DFT results

formula & space group & theory & result \\
\hline
Sr$_{4}$PdPt & I4$_{1}$/amd & r2SCAN & ħω_p (intraband, unscreened) 1.76 eV; lowest plasmon energy 5.37 eV; plasmonic quality factor −ε$_{1}$/ε$_{2}$ at 633 nm 0.88; solar absorptance of an opaque sample 42 %; T$_{vis}$ of a 10 nm film 49 %; spectral width of the hyperbolic regime 0.00 eV \\
La$_{2}$ZnGa & P4/mmm & r2SCAN & ħω_p (intraband, unscreened) 3.23 eV; lowest principal unscreened plasma frequency 2.96 eV; lowest plasmon energy 12.25 eV; plasmonic quality factor −ε$_{1}$/ε$_{2}$ at 633 nm 0.20; solar absorptance of an opaque sample 38 %; T$_{vis}$ of a 10 nm film 20 % \\
AsTe$_{3}$ & Cmmm & r²SCAN+rVV10 & ħω_p (intraband, unscreened) 10.15 eV; lowest principal unscreened plasma frequency 9.62 eV; lowest plasmon energy 5.67 eV; plasmonic quality factor −ε$_{1}$/ε$_{2}$ at 633 nm 6.5; solar absorptance of an opaque sample 5 %; T$_{vis}$ of a 10 nm film 23 % \\
Hf3Zn3C & Fd-3m & r2SCAN & ħω_p (intraband, unscreened) 1.93 eV; lowest plasmon energy 16.06 eV; plasmonic quality factor −ε$_{1}$/ε$_{2}$ at 633 nm 0.02; solar absorptance of an opaque sample 46 %; T$_{vis}$ of a 10 nm film 26 %; avg. Im ε$_{inter}$ for λ from 800 to 2500 nm 38 \\
Hf$_{2}$NbRu$_{3}$ & P4/mmm & r2SCAN & ħω_p (intraband, unscreened) 3.82 eV; lowest principal unscreened plasma frequency 2.70 eV; lowest plasmon energy 15.36 eV; solar absorptance of an opaque sample 44 %; T$_{vis}$ of a 10 nm film 18 %; spectral width of the hyperbolic regime 0.00 eV \\
Sc$_{2}$Ti$_{3}$Si$_{4}$ & P2$_{1}$/c & r2SCAN & ħω_p (intraband, unscreened) 2.18 eV; lowest principal unscreened plasma frequency 2.07 eV; lowest plasmon energy 17.43 eV; solar absorptance of an opaque sample 49 %; T$_{vis}$ of a 10 nm film 28 %; spectral width of the hyperbolic regime 0.00 eV \\
LaRh$_{3}$GaB & Cmcm & r2SCAN & ħω_p (intraband, unscreened) 1.72 eV; lowest principal unscreened plasma frequency 1.52 eV; lowest plasmon energy 13.44 eV; solar absorptance of an opaque sample 46 %; T$_{vis}$ of a 10 nm film 24 %; spectral width of the hyperbolic regime 0.00 eV \\
Ca5(PO4)3 & P63/m & r2SCAN & ħω_p (intraband, unscreened) 1.13 eV; lowest principal unscreened plasma frequency 0.14 eV; lowest plasmon energy 1.15 eV; onset of interband transitions 7.70 eV; width of the transparency window above the plasmon 6.55 eV; solar absorptance of an opaque sample 87 % \\
Ni$_{3}$Si & P6$_{3}$/mmc & r2SCAN & ħω_p (intraband, unscreened) 4.41 eV; lowest principal unscreened plasma frequency 3.41 eV; lowest plasmon energy 19.76 eV; plasmonic quality factor −ε$_{1}$/ε$_{2}$ at 633 nm 0.46; solar absorptance of an opaque sample 38 %; T$_{vis}$ of a 10 nm film 25 % \\
NiRuZnAl & Pmmm & r2SCAN & ħω_p (intraband, unscreened) 4.97 eV; lowest principal unscreened plasma frequency 4.00 eV; lowest plasmon energy 19.40 eV; plasmonic quality factor −ε$_{1}$/ε$_{2}$ at 633 nm 0.04; solar absorptance of an opaque sample 42 %; T$_{vis}$ of a 10 nm film 24 % \\
LaScPd$_{2}$Si$_{2}$ & P$\bar{3}$m1 & r2SCAN & ħω_p (intraband, unscreened) 4.10 eV; lowest principal unscreened plasma frequency 3.76 eV; lowest plasmon energy 13.60 eV; solar absorptance of an opaque sample 52 %; T$_{vis}$ of a 10 nm film 33 %; spectral width of the hyperbolic regime 0.00 eV \\
Sr2Pd3CuSb4 & P-4m2 & r2SCAN & ħω_p (intraband, unscreened) 4.20 eV; lowest principal unscreened plasma frequency 3.46 eV; lowest plasmon energy 13.25 eV; plasmonic quality factor −ε$_{1}$/ε$_{2}$ at 633 nm 0.71; solar absorptance of an opaque sample 42 %; T$_{vis}$ of a 10 nm film 58 % \\
ZrRu$_{4}$Ga$_{3}$ & R$\bar{3}$m & r2SCAN & ħω_p (intraband, unscreened) 4.25 eV; lowest principal unscreened plasma frequency 4.04 eV; lowest plasmon energy 21.21 eV; solar absorptance of an opaque sample 49 %; T$_{vis}$ of a 10 nm film 23 %; spectral width of the hyperbolic regime 0.00 eV \\
Mo$_{2}$S$_{3}$ & P2$_{1}$/m & r2SCAN & ħω_p (intraband, unscreened) 2.85 eV; lowest principal unscreened plasma frequency 0.97 eV; solar absorptance of an opaque sample 58 %; T$_{vis}$ of a 10 nm film 32 %; spectral width of the hyperbolic regime 0.56 eV; avg. Im ε$_{inter}$ for λ from 800 to 2500 nm 11 \\
La$_{2}$Pd$_{4}$ZnP$_{3}$ & P$\bar{4}$m2 & r2SCAN & ħω_p (intraband, unscreened) 3.72 eV; lowest principal unscreened plasma frequency 2.78 eV; lowest plasmon energy 13.69 eV; solar absorptance of an opaque sample 49 %; T$_{vis}$ of a 10 nm film 37 %; spectral width of the hyperbolic regime 0.00 eV \\
Sc3PtAl3Ge2 & P-62m & r2SCAN & ħω_p (intraband, unscreened) 3.14 eV; lowest principal unscreened plasma frequency 2.68 eV; lowest plasmon energy 16.25 eV; solar absorptance of an opaque sample 50 %; T$_{vis}$ of a 10 nm film 20 %; spectral width of the hyperbolic regime 0.00 eV \\
CaGaGe & P6$_{3}$/mmc & r2SCAN & ħω_p (intraband, unscreened) 2.24 eV; lowest principal unscreened plasma frequency 1.83 eV; lowest plasmon energy 13.74 eV; solar absorptance of an opaque sample 49 %; T$_{vis}$ of a 10 nm film 22 %; spectral width of the hyperbolic regime 0.00 eV \\
LaAu$_{3}$Ga$_{3}$ & Pmmn & r2SCAN & ħω_p (intraband, unscreened) 4.45 eV; lowest principal unscreened plasma frequency 3.98 eV; lowest plasmon energy 13.19 eV; plasmonic quality factor −ε$_{1}$/ε$_{2}$ at 633 nm 0.38; solar absorptance of an opaque sample 36 %; T$_{vis}$ of a 10 nm film 24 % \\
Y4Ni3Bi8 & P-4m2 & r²SCAN+rVV10 & ħω_p (intraband, unscreened) 4.06 eV; lowest principal unscreened plasma frequency 1.69 eV; lowest plasmon energy 14.80 eV; solar absorptance of an opaque sample 39 %; T$_{vis}$ of a 10 nm film 34 %; spectral width of the hyperbolic regime 0.00 eV \\
TiTaCAs & P6$_{3}$mc & r2SCAN & ħω_p (intraband, unscreened) 2.79 eV; lowest plasmon energy 21.62 eV; solar absorptance of an opaque sample 46 %; T$_{vis}$ of a 10 nm film 27 %; spectral width of the hyperbolic regime 0.00 eV; avg. Im ε$_{inter}$ for λ from 800 to 2500 nm 40 \\
V$_{2}$CAs MAX phase & - & r2SCAN & ħω_p (intraband, unscreened) 4.08 eV; lowest principal unscreened plasma frequency 3.71 eV; plasmonic quality factor −ε$_{1}$/ε$_{2}$ at 633 nm 0.11; solar absorptance of an opaque sample 43 %; T$_{vis}$ of a 10 nm film 28 %; avg. Im ε$_{inter}$ for λ from 800 to 2500 nm 44 \\
Ti3Sn & Pm-3m & r2SCAN & ħω_p (intraband, unscreened) 3.42 eV; lowest plasmon energy 16.82 eV; plasmonic quality factor −ε$_{1}$/ε$_{2}$ at 633 nm 0.05; solar absorptance of an opaque sample 44 %; T$_{vis}$ of a 10 nm film 24 %; avg. Im ε$_{inter}$ for λ from 800 to 2500 nm 35 \\
ZnGa$_{4}$Sn & C2/m & r2SCAN & ħω_p (intraband, unscreened) 6.37 eV; lowest principal unscreened plasma frequency 5.51 eV; lowest plasmon energy 13.33 eV; plasmonic quality factor −ε$_{1}$/ε$_{2}$ at 633 nm 1.2; solar absorptance of an opaque sample 16 %; T$_{vis}$ of a 10 nm film 10 % \\
FeNi & C2/m & r2SCAN & ħω_p (intraband, unscreened) 6.73 eV; lowest principal unscreened plasma frequency 5.79 eV; lowest plasmon energy 11.72 eV; plasmonic quality factor −ε$_{1}$/ε$_{2}$ at 633 nm 0.34; solar absorptance of an opaque sample 33 %; T$_{vis}$ of a 10 nm film 20 % \\